- VCl3 (vanadium(III) chloride) (R-3), freestanding sheet, 2 monolayers: vdW-DF2 net spin moment 0.50 μ_B/atom
- Cr2Mg2O7, (110) slab, around 15 Å in thickness, indices relative to the ordered structure's axes: DFT (r2SCAN) net spin moment 0.18 μ_B/atom
- H2MnOCl2 (Pnma), (100) slab, 8.9 Å thick: PBEsol+U net spin moment 0.83 μ_B/atom
- Ti6NbVCo8 (I4/mmm): v2-sregTM net spin moment 0.58 μ_B/atom
- NaMoF6 (Fm-3m): SOGGA net spin moment 0.12 μ_B/atom
- MnCs2F2Cl4 (I4/mmm), (100) slab, 6.9 Å thick: hybrid DFT (HSE06) net spin moment 0.33 μ_B/atom
- Pt3Ni3Co4 (Cmmm): DFT-PBEsol (remark: doubtful: it relaxed to a cell whose proportions differ from the given one's by over 8%) net spin moment 1.01 μ_B/atom
- MnRb2I6 (Fm-3m), (111) slab, 19.2 Å thick: DFT-PBEsol net spin moment 0.33 μ_B/atom